First-principles data

Calculations on Tl<sub>3</sub>UNp<sub>2</sub>S<sub>6</sub> in No. 12 with r2SCAN+rVV10 yield a Tl 6s orbital occupancy per atom of 1.9, an occupied Tl 6s band center relative to the valence band maximum of -5.72 eV, a Tl 6p orbital occupancy per atom of 0.9, a U 6d orbital occupancy per atom of 2.1, a U 5f orbital occupancy per atom of 3.1 and an occupied U 5f band center relative to the valence band maximum of -0.59 eV.
Calculations on Zr<sub>4</sub>CuZn in No. 97 with r2SCAN yield a reflectivity for light of wavelength 450 nm of 53 %, a reflectivity for light of wavelength 550 nm of 59 %, a reflectivity for light of wavelength 633 nm of 64 % and a reflectivity for light of wavelength 650 nm of 65 %.
Calculations on Y<sub>2</sub>CoIr in No. 225 with r2SCAN yield a L* (CIELAB colour) of 77, an a* value of 4, a CIELAB b* of 5 and a C* value in CIELAB color space of 6.
With r2SCAN+rVV10 shifted to the HSE06 gap, we obtain for BaAgP in I41md a n<sub>o</sub>(589 nm) of 3.77 and a refractive index at 589 nm for light polarized along c of 4.73.
With r2SCAN, we obtain for Sc<sub>3</sub>NiPt<sub>2</sub>Sn<sub>3</sub> in No. 189 a N_3d(E<sub>F</sub>) of Sc in states/(eV·Sc atom) of 0.25, a N_3d(E<sub>F</sub>) of Ni in states/(eV·Ni atom) of 0.23, a N_5d(E<sub>F</sub>) of Pt in states/(eV·Pt atom) of 0.11, a N_5s(E<sub>F</sub>) of Sn in states/(eV·Sn atom) of 0.034 and a N_5p(E<sub>F</sub>) of Sn in states/(eV·Sn atom) of 0.13.
Calculations on Na<sub>3</sub>PuBr<sub>6</sub> in No. 146 with r2SCAN+rVV10 yield an absolute local spin moment on Pu including SOC of 4.63 μ_B and a net μ<sub>spin</sub> (SOC) of 4.86 μB per formula unit.
With r2SCAN, we obtain for CaMgPt<sub>2</sub>Ge<sub>2</sub> in No. 164 a bulk modulus B of 94 GPa.
Calculations on Ba<sub>6</sub>Sr<sub>2</sub>RhAu in No. 225 with r2SCAN yield a single-crystal elastic constant C11 of 29.3 GPa, a single-crystal elastic constant C12 of 9.6 GPa and a single-crystal elastic constant C44 of 8.5 GPa.
With r2SCAN, we obtain for La<sub>3</sub>Hf<sub>2</sub>O<sub>4</sub>N<sub>3</sub> in No. 44 a volume of 15 Å^3/atom.
Calculations on V<sub>4</sub>Ru<sub>5</sub>In in No. 123 with r2SCAN yield an In 5p orbital occupancy per atom of 2.2 and an In 5p-band center vs. E<sub>F</sub> (occupied states) of -4.14 eV.
With r2SCAN, we obtain for ScHfIrPt in No. 216 a Drude plasma frequency of 6.42 eV, a √⟨v_F²⟩ of 6.53 ×10⁵ m/s and an interconnect figure of merit ρλ of 8.04 ×10⁻¹⁶ Ω m².
With r2SCAN, we obtain for HfIrPdGa in No. 119 a formation energy of -0.8 eV atom⁻¹.